compound	system	functional	remark	E_a(D) of the defect (q = +1, 100–400 °C) [eV]	log10 of the Arrhenius prefactor of the diffusivity in cm²/s for charge +1 between 100 and 400 °C
H_i defect in amorphous In-Zn oxide, cation ratio In:Zn = 2:1	S7 (168-atom structural model)	HISS + transition-state theory with r2SCAN prefactors	a learned potential made the glass; the activation energy is too high, to judge by measurements; the highest saddle's energy is only estimated	1.34	-1.0